Simulation summary

otherwise H-passivated Si(001)-2×1 surface with rebonded SB steps, reaction SiH2Cl2(g) → SiHCl2* + H* (dissociative adsorption) at two neighbouring rebonded atoms at a step's foot (bare Ge and bare Ge), 4.73 nm² supercell by r²SCAN+rVV10 (remark: not checked against measurements) => binding energy before reaction (negative if bound) -0.35 eV, overall reaction energy, from the separated reactants to the product -2.14 eV
OH-covered SiO2 (0001) surface (α-quartz model) with 9.7 silanediol-type hydroxyls per nm², counted as OH, etch step (*O)2SiF(OH) + H2O(g) → (*O)SiF(OH)2 + *OH (H2O breaking the Si-O back bond), 1.44 nm² supercell by ωB97M-V//r²SCAN+rVV10 with a CCSD(T) cluster correction (remark: not checked against measurements) => initial-state adsorption energy E_ads (negative values indicate binding) -0.52 eV, reaction energy ΔE_r from the isolated reactants to the product 0.00 eV
Si(111), with one H on each top Si atom, reaction Si-H* + Hf(NEtMe)4 → Si-Hf(NEtMe)3* + HNEtMe (ligand exchange on a hydrogen-ended surface), 1.15 nm² cell by HSE06-D3(BJ)//r²SCAN+rVV10 (remark: not checked against measurements) => binding energy before reaction (negative if bound) -0.92 eV, reaction energy ΔE, separated reactants → separated products -0.30 eV, reaction energy ΔE, separated reactants → separated products, at the most favorable site found -0.64 eV, reaction energy from separated reactants to adsorbed products, before desorption -0.62 eV, desorption energy of the gaseous product 0.32 eV
H-covered 4H-SiC(000-1) with bilayer steps, reaction SiH2Cl2(g) + H* → SiH2Cl* + HCl(g) (exchange with a surface group; the two bonds swap partners) at a surface Si atom at a step's edge, 2.62 nm² cell by ωB97M-V//r²SCAN+rVV10 with a CCSD(T) cluster correction (remark: not checked against measurements) => binding energy before reaction (negative if bound) -0.44 eV, reaction energy ΔE, separated reactants → separated products 0.85 eV, reaction energy from separated reactants to adsorbed products, before desorption 0.64 eV, desorption energy of the gaseous product 0.21 eV
Ge(111), with one H on each top Ge atom, etch step (*Ge)3GeH + H2O(g) → (*Ge)3Ge(OH) + H2(g) (H2O replacing H), 1.25 nm² cell by r²SCAN+rVV10 (remark: not checked against measurements) => binding energy of the reactant to the surface (negative if bound) -0.13 eV, overall reaction energy (isolated reactants to isolated products) -0.03 eV, reaction energy from separated reactants to adsorbed products -0.07 eV, desorption energy of the gas-phase product 0.04 eV
β-Si3N4(0001) with 6.0 NH2 and 6.0 NH per nm², reaction N-H* + GaMe3 → N-GaMe2* + CH4 (first ligand exchange), 1.50 nm² cell by RPBE//r²SCAN+rVV10 (remark: not checked against measurements) => binding energy before reaction (negative if bound) -0.09 eV, reaction energy ΔE, separated reactants → separated products -0.48 eV, reaction energy from separated reactants to adsorbed products, before desorption -0.32 eV, desorption energy of the gaseous product -0.15 eV
aminated monoclinic HfO2(001), with 3.8 bridging NH2 and 3.8 bridging OH per nm², reaction N-H* + Hf(NMe2)4 → N-Hf(NMe2)3* + HNMe2 (first ligand exchange), 1.06 nm² supercell by rev-vdW-DF2//r²SCAN+rVV10 (remark: not checked against measurements) => binding energy before reaction (negative if bound) -0.96 eV, reaction energy ΔE, separated reactants → separated products -0.81 eV, reaction energy ΔE, separated reactants → separated products, at the most favorable site found -0.87 eV, reaction energy from separated reactants to adsorbed products, before desorption -1.08 eV, desorption energy of the gaseous product 0.27 eV
amorphous Al2O3 surface with an F coverage of 7.2 nm⁻², ligand transfer F* + AlCl(CH3)2 → Cl* + AlF(CH3)2, which hands Cl to a top Al atom (originally bonded to 2 O and 2 F), 1.11 nm² supercell by ωB97M-V//r²SCAN+rVV10 (remark: not checked against measurements; one patch of a glass that a learned potential made; the surface is metastable, as it has a lower form) => initial-state adsorption energy E_ads (negative values indicate binding) -1.95 eV, overall reaction energy, separated reactants to separated products -0.01 eV, reaction energy from the separated reactants to the adsorbed products, before desorption -1.24 eV, product desorption energy 1.23 eV